| compound | system | theory | remark | result |
|---|---|---|---|---|
| amorphous Al2O3 with 7.2 OH groups/nm² | Cl atom (in Cl2HSi; bonded to Si; one of 2 alike) of reacted SiHCl3 (split into Cl2H2OSi (with OH from the slab, with no bond to the surface) and Cl (on Al)), coverage 0.90 × 10¹⁴ cm⁻² | HSE06 ΔSCF on r2SCAN+rVV10 geometries | not checked against measurements; one small patch, and a learned potential made the glass; the surface is metastable, as it has a lower form; other products may be lower | Cl 2p3/2 binding energy shift relative to Cl bonded to Si in gas-phase SiHCl3 -1.40 eV |
| hydroxylated (-111) surface of monoclinic HfO2 with 2.3 terminal and 2.3 bridging OH groups per nm² | Cl atom (in ClOS; bonded to S, and to Hf of the surface) of reacted SOCl2 (split into ClOS (on Hf and O) and Cl (on Hf)), coverage 0.76 × 10¹⁴ cm⁻² | PBEsol ΔSCF on r2SCAN+rVV10 geometries | not checked against measurements; other products may be lower | Cl 2p3/2 binding energy shift relative to Cl bonded to S in gas-phase SOCl2 -2.20 eV |
| bare Ru(0001) | Cl atom (bonded to Si; one of 4 alike) of intact adsorbed Si2Cl6, coverage 0.99 per nm² | RPBE ΔSCF on r2SCAN+rVV10 geometries | not checked against measurements; at best metastable, as a reacted form is lower; a charge-transfer final state, so the main line may lie higher | Cl 2p3/2 binding energy plus the adsorbate-free surface's work function minus the 2p3/2 binding energy of Cl bonded to Si in gaseous Si2Cl6 -1.13 eV |
| surface of dried amorphous SiO2, with exposed Si atoms under strain and 1.4 free OH per square nanometre | Cl atom (bonded to Si of the surface) of reacted BCl3 (split into BCl2 (on O) and Cl (on Si)), coverage 0.69 × 10¹⁴ cm⁻² | HSE06 ΔSCF on r2SCAN+rVV10 geometries | not checked against measurements; one small patch, and a learned potential made the glass; the surface is metastable, as it has a lower form; other products may be lower | Cl 2p3/2 binding energy shift relative to Cl bonded to B in gas-phase BCl3 -0.86 eV |
| bare Si(100), with buckled dimers (p(2×2)) | Cl atom (in Cl2HSi; bonded to Si; one of 2 alike) of reacted SiHCl3 (split into Cl2HSi (on Si) and Cl (on Si)), coverage 0.85 per nm² | PBEsol ΔSCF on r2SCAN+rVV10 geometries | not checked against measurements; other products may be lower | Cl 2p3/2 binding energy shift relative to Cl bonded to Si in gas-phase SiHCl3 -1.87 eV |
| clean Rh(111) | Cl atom (in Cl4Mo; bonded to Mo, and to Rh of the surface; one of 2 alike) of the adsorbed product of the step MoCl5 → MoCl4* + Cl*, coverage 1.01 × 10¹⁴ cm⁻² | r2SCAN ΔSCF on r2SCAN+rVV10 geometries | not checked against measurements; the product may have lower forms | Cl 2p3/2 binding energy plus the adsorbate-free surface's work function minus the 2p3/2 binding energy of Cl bonded to H in gaseous HCl -3.86 eV; Cl 2p3/2 BE shift, initial-state part (adsorbate-free surface WF added, reference: Cl bonded to H in gas-phase HCl) 0.48 eV; final-state relaxation contribution to the Cl 2p3/2 chemical shift from chlorine bonded to hydrogen in the free HCl molecule, vacuum-referenced by adding the adsorbate-free surface's work function -4.34 eV |